{"compound": "amorphous HfO2 with 6.7 OH per nm²", "system": "Cl atom (bonded to W, and to Hf of the surface) of intact adsorbed WCl6, coverage 0.84 per nm²", "method": "r2SCAN+rVV10", "remark": "one small patch, and a learned potential made the glass; at best metastable, as a reacted form is lower; a bond of the surface opens", "bond length Cl-W [Å]": 2.48, "bond length Cl-Hf (to the surface) [Å]": 2.98, "height above the adsorbate-free surface's top heavy atom [Å]": -0.7}